Calculated properties

At the DFT (r2SCAN) level, the Fe2Al3Si (111) surface (Fd-3m, No. 227) shows a r²SCAN adsorption energy of Cl of -2.005 eV. At the r²SCAN+rVV10 level, chalcopyrite cadmium tin diphosphide (I-42d, No. 122) shows a formation energy of -0.16 eV per atom. Measurements on it find a formation enthalpy of -89.8 kJ/mol.